With PET-OMAD-S (machine-learned potential), we obtain for NbMo3 in R-3m a V/N of 15.8 Å³/atom.
With PET-OMat-S (machine-learned potential), we obtain for LuZnFeO4 in R3m a V/N of 12.5 Å³/atom.
Calculations on ordered Co2Hf0.5Zr0.5Si2 in Cmmm (+1.5% isotropic strain within the (001) plane) with PET-OMat-S (machine-learned potential) yield a V/N of 13.7 Å³/atom.
With r²SCAN+rVV10, we obtain for SbNiS3 in C2/m (at 4.5 GPa) a V/N of 18.1 Å³/atom.
With DFT (PBEsol), we obtain for Na2Cd3Te4 in P-43m (at p = 0.5 GPa) a V/N of 33.0 Å³/atom.
With SevenNet-l3i5 (machine-learned potential), we obtain for CoNi3B2 in Fmm2 (+0.75% isotropic strain within the (001) plane) a V/N of 8.8 Å³/atom.
With r²SCAN+D3(BJ), we obtain for WTiS2Se2 in P3m1 a V/N of 19.8 Å³/atom.
With PET-OMat-S (machine-learned potential), we obtain for ordered Na0.5Li0.5Ti2O4 in F-43m a V/N of 11.4 Å³/atom.
Calculations on ordered W0.5Mo0.5 in Pmm2 (-1.2% [010] uniaxial strain) with EAM (force field) yield a V/N of 15.8 Å³/atom.
With MACE-MPA-0 (machine-learned potential), we obtain for Zn2HfGeO6 in R3 a V/N of 10.9 Å³/atom.
Calculations on WTi3CN3 in P3m1 (+1% [11-20] uniaxial strain) with GFN1-xTB (tight binding) yield a V/N of 9.7 Å³/atom.
Calculations on Sn2CGe in P-4m2 with DFT (PBEsol) yield a V/N of 21.6 Å³/atom.